Task: estimate the r2SCAN meta-GGA result for YSi [Cmcm].
Answer: elastic tensor component C$_{44}$ 76.5 GPa, elastic tensor component C$_{55}$ 85.6 GPa and elastic tensor component C$_{66}$ 68.6 GPa

Task: estimate the r2SCAN meta-GGA result for Ca$_{3}$MgZn [Cmcm].
Answer: elastic tensor component C$_{11}$ 50.3 GPa, elastic tensor component C$_{12}$ 19.1 GPa, elastic tensor component C$_{13}$ 7.3 GPa, elastic tensor component C$_{22}$ 37.5 GPa, elastic tensor component C$_{23}$ 19.2 GPa and elastic tensor component C$_{33}$ 50.6 GPa

Q: What does r²SCAN+rVV10 give for BaLaCuSe$_{3}$ [Pnma]?
A: The elastic tensor component C$_{44}$ is 36.3 GPa, the elastic tensor component C$_{55}$ is 20.6 GPa and the elastic tensor component C$_{66}$ is 28.0 GPa.

Task: estimate the r2SCAN meta-GGA result for Y$_{2}$Ru$_{3}$Zn [R$\bar{3}$m].
Answer: elastic tensor component C$_{11}$ 223 GPa, elastic tensor component C$_{12}$ 138 GPa, elastic tensor component C$_{13}$ 89.3 GPa, elastic tensor component C$_{33}$ 216 GPa, elastic tensor component C$_{44}$ 35.1 GPa and elastic tensor component C$_{14}$ 8.7 GPa

Q: What does r2SCAN meta-GGA give for MnCoP$_{2}$ [Pmc2$_{1}$]?
A: The elastic tensor component C$_{44}$ is 153 GPa, the elastic tensor component C$_{55}$ is 143 GPa and the elastic tensor component C$_{66}$ is 126 GPa.

Q: What does r2SCAN meta-GGA give for TiPdPt4 [Cmmm]?
A: The elastic tensor component C$_{11}$ is 328 GPa, the elastic tensor component C$_{12}$ is 204 GPa, the elastic tensor component C$_{13}$ is 211 GPa, the elastic tensor component C$_{22}$ is 331 GPa, the elastic tensor component C$_{23}$ is 191 GPa and the elastic tensor component C$_{33}$ is 327 GPa.

Q: What does r²SCAN+U give for Y$_{4}$MgCr$_{3}$O$_{12}$ [P$\bar{1}$]?
A: The elastic tensor component C$_{45}$ is 2.3 GPa, the elastic tensor component C$_{46}$ is -0.4 GPa and the elastic tensor component C$_{56}$ is 2.1 GPa.

Task: estimate the r2SCAN meta-GGA result for ZnTi$_{5}$N$_{6}$ [C2/m].
Answer: elastic tensor component C$_{11}$ 520 GPa, elastic tensor component C$_{12}$ 154 GPa, elastic tensor component C$_{13}$ 157 GPa, elastic tensor component C$_{22}$ 526 GPa, elastic tensor component C$_{23}$ 167 GPa and elastic tensor component C$_{33}$ 512 GPa

Task: estimate the r²SCAN+rVV10 result for C$_{18}$H$_{28}$Br$_{2}$ [P$\bar{1}$].
Answer: elastic tensor component C$_{11}$ 24.5 GPa, elastic tensor component C$_{12}$ 10.1 GPa, elastic tensor component C$_{13}$ 11.9 GPa, elastic tensor component C$_{22}$ 14.4 GPa, elastic tensor component C$_{23}$ 6.6 GPa and elastic tensor component C$_{33}$ 26.8 GPa

Task: estimate the r2SCAN meta-GGA result for FeSi$_{4}$As$_{4}$ [P1].
Answer: elastic tensor component C$_{44}$ 78.7 GPa, elastic tensor component C$_{55}$ 99.4 GPa, elastic tensor component C$_{66}$ 95.6 GPa, elastic tensor component C$_{14}$ -5.4 GPa, elastic tensor component C$_{15}$ 2.7 GPa and elastic tensor component C$_{16}$ 4.7 GPa

Task: estimate the r2SCAN meta-GGA result for EuSn [Cmcm].
Answer: elastic tensor component C$_{11}$ 67.4 GPa, elastic tensor component C$_{12}$ 21.6 GPa, elastic tensor component C$_{13}$ 24.7 GPa, elastic tensor component C$_{22}$ 83.8 GPa, elastic tensor component C$_{23}$ 18.2 GPa and elastic tensor component C$_{33}$ 81.0 GPa

Task: estimate the r2SCAN meta-GGA result for Cu3Ag [P-1].
Answer: elastic tensor component C$_{45}$ -16.4 GPa, elastic tensor component C$_{46}$ -8.8 GPa and elastic tensor component C$_{56}$ 8.6 GPa